Computed values

| Compound | Space group | Theory | Mean linear thermal expansion at 300 K by r2SCAN [10⁻⁶/K] | Mean Grüneisen parameter at 300 K by r2SCAN | Thermal pressure coefficient at 300 K by r2SCAN [MPa/K] |
|---|---|---|---|---|---|
| LiCaYF₆ | #143 | r2SCAN, quasi-harmonic to first order | 26.2 | 2.04 | 6.35 |
| Cs3P7 | P41 | r2SCAN, quasi-harmonic to first order | 30.2 | 0.99 | 1.03 |